First-principles data

crystal & symmetry & method & remark & result & measured \\
\hline
KCaBr3 & Pnma & r2SCAN+rVV10 & - & phonon cutoff frequency 248 cm-1; zone-center wavenumber ν_LO of the highest longitudinal mode 248 cm-1; arithmetic mean of the phonon frequencies 108 cm-1; Debye temperature θ_D from the average phonon frequency 207 K; width of the largest phonon bandgap 35 cm-1; zero-point vibrational energy 20.1 meV per atom & - \\
Hf2ZrNi4Sb4 & I-42m & DFT-r2SCAN & - & phonon cutoff frequency 258 cm-1; zone-center wavenumber ν_LO of the highest longitudinal mode 258 cm-1; arithmetic mean of the phonon frequencies 167 cm-1; Debye temperature θ_D from the average phonon frequency 321 K; width of the largest phonon bandgap 0 cm-1; zero-point vibrational energy 31.1 meV per atom & - \\
La2BiO5 & P21/c & DFT-r2SCAN & has imaginary modes; may be too low, without LO-TO splitting & phonon cutoff frequency 598 cm-1 & - \\
Zr2CN & P4/mmm & DFT-r2SCAN & - & phonon cutoff frequency 658 cm-1; arithmetic mean of the phonon frequencies 354 cm-1; Debye temperature θ_D from the average phonon frequency 679 K; width of the largest phonon bandgap 115 cm-1; zero-point vibrational energy 65.8 meV per atom; c_v at 298 K 0.369 kJ/(kg K) & - \\
SrY2O4 & Pnma & DFT-r2SCAN & - & phonon cutoff frequency 628 cm-1; zone-center wavenumber ν_LO of the highest longitudinal mode 628 cm-1; arithmetic mean of the phonon frequencies 287 cm-1; Debye temperature θ_D from the average phonon frequency 551 K; width of the largest phonon bandgap 41 cm-1; zero-point vibrational energy 53.4 meV per atom & Debye temperature = 471 K (ceramic, from elastic constants, ultrasonic pulse-echo) \\
K2MnF5·H2O & P2_1/m & r2SCAN+U & - & phonon cutoff frequency 3619 cm-1; zone-center wavenumber ν_LO of the highest longitudinal mode 3619 cm-1; arithmetic mean of the phonon frequencies 513 cm-1; Debye temperature θ_D from the average phonon frequency 983 K; width of the largest phonon bandgap 1874 cm-1; zero-point vibrational energy 95.3 meV per atom & - \\
TbFe(CN)6·4H2O & Cmcm & r2SCAN+rVV10 & - & phonon cutoff frequency 3756 cm-1; zone-center wavenumber ν_LO of the highest longitudinal mode 3756 cm-1; arithmetic mean of the phonon frequencies 879 cm-1; Debye temperature θ_D from the average phonon frequency 1685 K; width of the largest phonon bandgap 1207 cm-1; zero-point vibrational energy 163.4 meV per atom & - \\
AgCu2VSe4 & P-42m & DFT-r2SCAN & - & phonon cutoff frequency 349 cm-1; zone-center wavenumber ν_LO of the highest longitudinal mode 344 cm-1; arithmetic mean of the phonon frequencies 165 cm-1; Debye temperature θ_D from the average phonon frequency 316 K; width of the largest phonon bandgap 90 cm-1; zero-point vibrational energy 30.6 meV per atom & - \\
Ga2SeS & P-3m1 & r2SCAN+rVV10 & - & phonon cutoff frequency 346 cm-1; arithmetic mean of the phonon frequencies 191 cm-1; Debye temperature θ_D from the average phonon frequency 366 K; width of the largest phonon bandgap 28 cm-1; zero-point vibrational energy 35.5 meV per atom; c_v at 298 K 0.366 kJ/(kg K) & - \\
SnSe & P21/m & r2SCAN+rVV10 & - & phonon cutoff frequency 186 cm-1; zone-center wavenumber ν_LO of the highest longitudinal mode 184 cm-1; arithmetic mean of the phonon frequencies 101 cm-1; Debye temperature θ_D from the average phonon frequency 194 K; width of the largest phonon bandgap 0 cm-1; zero-point vibrational energy 18.8 meV per atom & SnSe (Pnma): Debye temperature = 142 K (single crystal, 300 K, from elastic constants, from sound velocities along b, ultrasonic pulse-echo) \\
ZnInGaO4 & R3m & DFT-r2SCAN & - & phonon cutoff frequency 672 cm-1; zone-center wavenumber ν_LO of the highest longitudinal mode 664 cm-1; arithmetic mean of the phonon frequencies 345 cm-1; Debye temperature θ_D from the average phonon frequency 662 K; width of the largest phonon bandgap 0 cm-1; zero-point vibrational energy 64.2 meV per atom & - \\
Zr5AlSb3 & P6_3/mcm & DFT-r2SCAN & - & phonon cutoff frequency 352 cm-1; arithmetic mean of the phonon frequencies 168 cm-1; Debye temperature θ_D from the average phonon frequency 322 K; width of the largest phonon bandgap 31 cm-1; zero-point vibrational energy 31.2 meV per atom; c_v at 298 K 0.249 kJ/(kg K) & - \\